Simulation summary

Calculations on a free-standing 2D crystal of Bi1 Sb1 Se1 Te2 with r2SCAN+D3(BJ)-ATM (remark: doubtful) yield a VBM depth below vacuum of 5.7 eV.
With PW91, we obtain for a sheet of SnSSe (remark: doubtful) a VBM depth below vacuum of 6.2 eV.
Calculations on a free-standing 2D crystal of ordered MoS0.5Se1.5 (-1.5% equibiaxial in-plane strain) with rSCAN (remark: doubtful) yield a VBM depth below vacuum of 5.8 eV.
Calculations on a free-standing 2D crystal of Bi2 Mn1 Te4 with rSCAN yield a VBM depth below vacuum of 5.0 eV.
With DFT-PBE, we obtain for a sheet of GeBiSbTe4 (+1% biaxial strain in its plane) (remark: doubtful) a VBM depth below vacuum of 4.7 eV.
Calculations on a free-standing 2D crystal of Cd1 Cl2 with hybrid DFT (HSE06) yield a VBM depth below vacuum of 9.0 eV.
With DFT-PBEsol, we obtain for a free-standing 2D crystal of Ga1 In5 Se2 Te4 (+1% equibiaxial in-plane strain) a VBM depth below vacuum of 5.5 eV.
Calculations on a free-standing 2D crystal of ordered Sn0.5Si0.25Ge0.25Se2 with r2SCAN+rVV10 yield a VBM depth below vacuum of 6.1 eV.
Calculations on a free-standing 2D crystal of Ge1 S1 with DFT-PBE yield a VBM depth below vacuum of 5.0 eV.
Calculations on a free-standing 2D crystal of In1 S1 (same cell size and shape as InSe) with DFT-PBEsol yield a VBM depth below vacuum of 5.7 eV.
Calculations on a free-standing 2D crystal of S1 Se1 W1 with DFT-PBEsol (remark: doubtful) yield a VBM depth below vacuum of 5.5 eV.
With DFT-PBEsol, we obtain for a free-standing 2D crystal of Br1 Cu1 a VBM depth below vacuum of 5.3 eV.
With DFT-PBE, we obtain for a free-standing 2D crystal of ordered TiS0.5Se1.5 (same cell size and shape as Sn2SSe3) a VBM depth below vacuum of 5.8 eV.
With DFT-PBEsol, we obtain for a free-standing 2D crystal of As1 Sb1 Se2 Te1 (remark: doubtful) a VBM depth below vacuum of 5.5 eV.
With DFT (r2SCAN), we obtain for a free-standing 2D crystal of ordered Mg0.5Zn0.5Cl2 a VBM depth below vacuum of 8.3 eV.
Calculations on a free-standing 2D crystal of ordered In0.75Ga0.25Se0.75S0.25 with DFT (LDA) (remark: doubtful) yield a VBM depth below vacuum of 6.2 eV.
Calculations on a free-standing 2D crystal of Ga1 Se1 (same cell size and shape as GaS) with RPBE yield a VBM depth below vacuum of 5.6 eV.
Calculations on a free-standing 2D crystal of ordered W0.5Mo0.5S2 with DFT (r2SCAN) yield a VBM depth below vacuum of 6.0 eV.
Calculations on a free-standing 2D crystal of Mo1 Te2 with DFT (r2SCAN) yield a VBM depth below vacuum of 5.0 eV.
With DFT-PBE, we obtain for a sheet of MoO3 (+1% biaxial strain in its plane) a VBM depth below vacuum of 8.6 eV.
Calculations on a free-standing 2D crystal of Ga1 S1 (+1.5% equibiaxial in-plane strain) with DFT-PBEsol yield a VBM depth below vacuum of 6.1 eV.
With DFT-PBEsol, we obtain for a free-standing 2D crystal of ordered Hf0.5Ti0.5S3 (-1% equibiaxial in-plane strain) (remark: doubtful) a VBM depth below vacuum of 5.6 eV.
Calculations on a free-standing 2D crystal of Bi2 Ge1 Te4 (+2% equibiaxial in-plane strain) with DFT-PBEsol (remark: doubtful) yield a VBM depth below vacuum of 5.3 eV.
With DFT-PBE, we obtain for a free-standing 2D crystal of Sb2 Se2 Te1 (remark: doubtful) a VBM depth below vacuum of 5.5 eV.